We ran r2SCAN+rVV10 on an N atom (bonded to 3 C, and to Si of the surface) of intact adsorbed NMe3 on dried a-SiO2 with strained, exposed Si atoms and 1.4 free OH groups per nm² (adsorption density 0.69 nm⁻²) (remark: one small patch, and a learned potential made the glass; the surface is metastable, as it has a lower form) and found that its shortest N–C bond is 1.49 Å, its maximum N–C bond length is 1.50 Å, its d(N–Si_surf) is 1.95 Å and its height above the topmost non-hydrogen atom of the adsorbate-free surface is 0.3 Å.